Calculated properties

[PBEsol] La₂PdRh (Amm2): phonon-limited resistivity at 300 K = 29 μΩ cm
[PBEsol] InPd₅ (P-62m): phonon-limited resistivity at 300 K = 10 μΩ cm